Calculated properties

With r2SCAN, we obtain for Ca3RuO6 (space group No. 148) a largest atomic moment of 1.17 μB, a magnetisation of 0.17 T, a size of the spin polarisation at Fermi level of 100 % and a lead of parallel spins over the best other order of 17 meV per magnetic atom.
Calculations on Li3SrCuTe3 (space group No. 160) with r2SCAN+rVV10 yield a formation energy of -1.1 eV per atom.